DFT results

We ran DFT (PBE) on a sheet of ordered W0.5Mo0.5S2 (-1% biaxial strain in its plane) and found that its lowest optical phonon frequency at Γ (imaginary shown as negative) is 144.8 1/cm.

When Zn4SeTe3 (space group P-4m2) is calculated with MS2, the orientationally averaged effective hole mass (harmonic average) is 0.226 mₑ.

When CuNaO (space group P4/mmm) is calculated with DFT (PBEsol), the electron effective mass is 0.54 mₑ.

We ran GFN1-xTB (tight binding) on AlB4N3As2 (space group Cm) (remark: doubtful: it relaxed to a cell whose proportions differ from the given one's by over 8%) and found that its electron effective mass is 0.97 mₑ.